Formula & Symmetry & Case & Theory & Remark & Result \\
\hline
zinc-blende GeSi & F-43m & O–B complex (O_i–B_Si), ordered alloy, -1 charge state, pseudo-Cs (strictly C1) symmetry & RPBE at r2SCAN's lattice & the structure may be metastable in r2SCAN & O–Si bond length at the defect (64-site supercell, single k-point) 1.623 Å; average B–Ge bond length (4 bonds of the defect B, 64-site supercell, single k-point) 2.130 Å \\
Ge–Ge bond cleavage by water in the Ge cluster model Ge(GeH3)(OH)2-GeH3 in the aqueous phase & - & direct reaction in pure water with 6 more waters included explicitly, no intermediate adduct & ωB97M-V/SMD//B3LYP-D4 & this method missed its lab check; in ωB97M-V/SMD it lies below a neighboring minimum, so is no barrier from that side & G_rel of the 2nd TS (H transfer, 25 °C, reference: reactants at infinite separation) 116.2 kJ/mol \\
wet-etch step in which aqueous OH⁻ breaks the Sc-N bond of the ScN cluster model ScCl2(H2O)-NHSc(OH)2(H2O) & - & hydrolysis in 1 M etchant with 3 extra explicit solvent waters & LC-ωPBE-D3(BJ)/SMD//B3LYP-D4 & this method missed its lab check; the change with temperature is unreliable; the metal has fewer neighbors than in many solids, so may react far more easily than its film; the metal may hold too few waters; ωB97M-V's barriers on metals are below measured ones; forms with a further bridge, which can be much lower, were left out & log₁₀(k_TST/s⁻¹) per bond (80 °C, [etchant] = 1 M) 4.9 \\
Ni & Fm-3m & kink in the A step (close-packed, with a square microfacet) on the (111) surface, averaged over nickel atoms having 9 neighbors within a 2.94 Å radius, from high-index (9 7 13) without reconstruction, 6.1 Å between kinks, terraces of width 8.2 Å & DFT-PBEsol & - & z − z_bulk (z along the outward normal of the vicinal surface) -0.03 Å; mean signed deviation of bond lengths from their bulk values -0.7 %; occupied d-band center relative to the Fermi level -1.84 eV; on-site magnetic moment m 0.68 μB \\
Pt_5 cluster on the clean RuAl(110) surface & - & lowest-energy flat-lying configuration & DFT-PBEsol & - & minimum Pt-Pt interatomic distance in the cluster 2.63 Å; nearest-neighbor distance to a surface Al atom 2.41 Å; Q_Bader of the cluster -4.07 e; net spin magnetization of the cluster by Hirshfeld partitioning 0.0 μB; cluster adhesion energy referenced to the unrelaxed gas-phase cluster in its supported shape (positive means bound) 18.39 eV \\
Y-doped ZnO (P63mc, 1.39% of Zn sites substituted, 5.9×10²⁰ cm⁻³) & - & periodic dopants in the neutral charge state, lattice vectors of the r2SCAN-relaxed undoped host, spin-orbit effects omitted & DFT-r2SCAN & the same calculation in HSE06 missed its lab check & Fermi level position with respect to the valence band edge (EF − Ev) 2.113 eV; increase in the optical gap ΔEg,opt 0.968 eV; electron optical mass 0.397 m0; unscreened plasma energy ħω_p 1.43 eV \\
reaction Sc(cyclo[CCHCHCHCH])CpCl* → ScCpCl* + cyclo[CCHCHCHCH]* on Sc/Si-terminated ScSi(010) (axes c < a < b) & - & - & rev-vdW-DF2 & the saddle has no imaginary mode on a rigid slab; DFT didn't follow the whole path & breaking Sc-C bond distance at the TS 3.30 Å; net Bader charge of the adsorbate at the transition state -1.33 e; zero-point energy contribution to the forward activation barrier -0.03 eV \\
Ti5Si3(0001) slab with one In atom substituted at the Ti site 1.1 Å below its Si/Ti-terminated surface & - & - & rev-vdW-DF2 & this method missed its lab check on pure metals & E_form(In_Ti) with respect to InH3(g) − 3/2 H2(g) and solid Ti -0.01 eV; E_seg (vs. equivalent site 3.8 Å deep, negative when this site is preferred) -0.47 eV \\